First-principles data

BaSi4O9 (P321, No. 150), wavelength: 193, thickness: 2000, diameter: 50, bias: 3, gap: HSE06, bands: semilocal, hole mobility: 1.3 by a device simulation on DFT inputs (remark: with an input set by hand) -> hole mobility in the photodiode 1.3 cm²/(V s)
In2HgO4 (Fd-3m, No. 227), wavelength: 355, thickness: 2000, diameter: 50, bias: 3, gap: HSE06, bands: semilocal, hole mobility: 20 by a device simulation on DFT inputs (remark: with an input set by hand) -> hole mobility in the photodiode 20.0 cm²/(V s)